Formula  Symmetry  Case  Theory  Remark  a_iso(⁸⁷Sr) [MHz]  ⁸⁷Sr anisotropic hyperfine coupling b (A∥ = a + 2b) [MHz]
tetragonal SrTiO3  I4/mcm  vacancy of Sr next to interstitial H, charge 0, spin 1/2, about C1 symmetry, nucleus: Sr with 12 O at 2.56 to 2.93 Å, 2.93 Å from the atom with the most spin  r²SCAN on HSE06 geometries  this charge is never the stable one; some of the distortion may be the host's own; the isotropic part lacks core polarization  4.23  -0.12